Calculated properties

compound	symmetry	method	remark	total magnetic moment per atom [μB per atom]
Mn2Ir3Ge	P6_3/mmc	r2SCAN	not the ground state	1.47